DFT results

formula	symmetry	method	mean plasma frequency [eV]
Cu2HfIn	Fm-3m	r2SCAN, from the Fermi surface	5.65
Pt2Te3	R-3m, rhombohedral	r2SCAN, from the Fermi surface	3.67
Zr4GaC3	P6_3/mmc, hexagonal	r2SCAN, from the Fermi surface	3.12
Mg4Pt2Cd	R-3m	r2SCAN, from the Fermi surface	5.31
Sr2Pd3In	R-3m, rhombohedral	r2SCAN, from the Fermi surface	3.97
HfTa2Te6	C2/m, monoclinic	r2SCAN+rVV10, from the Fermi surface	2.01
Ti2W2C3	C2/m	r2SCAN, from the Fermi surface	4.10
MoFeSi	Pnma, orthorhombic	r2SCAN, from the Fermi surface	2.02
Li2Si	R-3m, rhombohedral	r2SCAN, from the Fermi surface	4.15
Ba4AlSi3	Pmm2	r2SCAN, from the Fermi surface	1.69
CaAu4Si2	Cmmm, orthorhombic	r2SCAN, from the Fermi surface	6.05
Ta3SiN2	P6_3/mmc, hexagonal	r2SCAN, from the Fermi surface	4.64